First-principles data

Au2HgGeTe4 (I-42m) by SevenNet-0 (machine-learned potential) -> bulk modulus 45 GPa
V5Fe (Cmmm) by PBEsol+DMFT -> maximum dynamically screened moment of a d shell in the paramagnetic state 0.234 μ_B, largest instantaneous d-shell magnetic moment 1.889 μ_B, quasiparticle mass renormalisation 1.291
Ti-Ta-Al compound TiTaAl4 (Amm2) by r²SCAN+SOC -> V/N 15.8 A^3/atom
LiIrAs2O6 (R3) by MACE-MPA-0 (machine-learned potential) (remark: doubtful: it relaxed to a cell whose proportions differ from the given one's by over 8%) -> V/N 13.5 A^3/atom
calcium aluminum selenide (Ca2Al2Se5) (P-3m1) by PBEsol+D3(BJ) -> theoretical Eg 0.87 eV
Ti4AlSnC2 (P-6m2) by SCAN+rVV10 -> average DOS within approximately ±0.2 eV of the Fermi level 0.342 states/eV per atom
Cd4SSeTe2 (R3m) by GGA-PBEsol (remark: without LO-TO splitting) -> maximum zone-center phonon frequency (no LO-TO splitting) 264 1/cm
AlPTeSe3 (P1) by GGA-PBEsol -> V/N 27.0 A^3/atom